Within PBEsol, CsKAg2TiTe4 in Pma2 is found to have a calculated E_gap of 0.86 eV.
zirconium nitride (ZrN) in P6_3/mmc was studied in optB86b-vdW (remark: doubtful: it includes the strain energy of another functional's geometry), where its formation energy per atom equals -1.92 eV atom⁻¹. In the lab, ZrN (Fm-3m) shows a formation enthalpy of -1.89 eV/atom (298 K).
A sheet of 2H-molybdenum ditelluride in P6_3/mmc (3 layers) was studied in PBEsol, where its calculated E_gap equals 0.83 eV. When MoTe2 (P63/mmc) is measured, the optical gap is 1.1 eV (monolayer, direct).
Within PBEsol, a Zn2C(001) slab in P4_2/mnm (6.6 Å film) is found to have a calculated E_gap of 0.00 eV.
Within r2SCAN, a (001) film of SnBi (about 10 Å thick, with Zn for the outermost Sn) is found to have a calculated E_gap of 0.00 eV.
Within rev-vdW-DF2, a sheet of ordered W0.5Mo0.5SeTe in Cm (1 layer) is found to have an IP of 5.12 eV.
A neutral Ti vacancy in B2 TiZn in Pm-3m (32-atom cell, Zn-rich) was studied in revTPSS (remark: doubtful: it includes the strain energy of another functional's geometry), where its ΔEf equals 2.02 eV.
an ordered Ga0.25Al0.75As0.75Sb0.25(010) slab in Cm (4.1 Å film) was studied in LDA, where its IP equals 5.57 eV.
The (110) surface of Fe3Si in Fm-3m (5.9 Å film) was studied in BLYP, where its calculated E_gap equals 0.00 eV. When bulk Fe3Si (Fm-3m) is measured, the band gap is 0 eV (metallic, no gap).
Within PBE+D3(BJ), BiSbTe3 in R3m is found to have a formation energy per atom of -0.17 eV atom⁻¹.
Within PBE, Na2LiGa3S3Se3 in P31m is found to have a calculated E_gap of 0.98 eV.
Within HSEsol, a sheet of ZrAsBr in P3m1 (1 layer) (remark: doubtful) is found to have a CBM depth below vacuum of 3.37 eV.